Simulation summary

When the fragmentation of surface-bound CNH into surface-bound NH and a carbon adatom on the silicon-terminated (021) face of C49 TiSi₂ (axes chosen so that a < c < b) is calculated with rev-vdW-DF2, the d(C–N) at the transition state for the bond being cleaved is 1.84 Å, the modulus of the imaginary harmonic frequency of the transition structure on a rigid slab is 406 1/cm, the transition-state net Bader charge of the adsorbate is -2.65 e and the zero-point energy correction to the forward activation energy is -0.06 eV.
We ran rev-vdW-DF2 on CNH₂* → NH₂* + C* on Mo(110) and found that its d(C–N) at the transition state for the bond being cleaved is 2.08 Å, its modulus of the imaginary harmonic frequency of the transition structure on a rigid slab is 435 1/cm, its transition-state net Bader charge of the adsorbate is -1.27 e and its zero-point energy correction to the forward activation energy is -0.10 eV.
When dissociation of adsorbed CH₂N into adsorbed CH₂ and an adsorbed N atom on Si-terminated MnP-type RhSi(011) (axes b < a < c) is calculated with rev-vdW-DF2, the d(C–N) at the transition state for the bond being cleaved is 2.14 Å, the modulus of the imaginary harmonic frequency of the transition structure on a rigid slab is 389 1/cm, the transition-state net Bader charge of the adsorbate is -1.87 e and the zero-point energy correction to the forward activation energy is -0.05 eV.
When the dissociation of adsorbed CH₃C(CH)NCCH₂ into adsorbed CH₃CCH and CH₂CN on the Si-terminated CoSi₂(111) surface is calculated with rev-vdW-DF2, the d(C–N) at the transition state for the bond being cleaved is 1.98 Å, the modulus of the imaginary harmonic frequency of the transition structure on a rigid slab is 294 1/cm, the transition-state net Bader charge of the adsorbate is -2.92 e and the zero-point energy correction to the forward activation energy is -0.08 eV.
We ran rev-vdW-DF2 on the reaction CHNH* → CH* + NH* on Mo/Si-terminated tetragonal MoSi2(110) and found that its d(C–N) at the transition state for the bond being cleaved is 1.98 Å, its modulus of the imaginary harmonic frequency of the transition structure on a rigid slab is 558 1/cm, its transition-state net Bader charge of the adsorbate is -2.08 e and its zero-point energy correction to the forward activation energy is -0.11 eV.